DFT results

According to MACE-MPA-0 (machine-learned potential), MgPbS2 (space group P4/mmm) has an energy of mixing ΔE_mix (reference states: PbS and MgS, both in space group Fm-3m) of 190.4 meV per atom. At the DFT (PBE) level, MgPb3S4 (space group Pm-3m) (remark: doubtful: it includes the strain energy of another functional's geometry) shows an energy of mixing ΔE_mix (reference states: PbS and MgS, both in space group Fm-3m) of 114.1 meV per atom.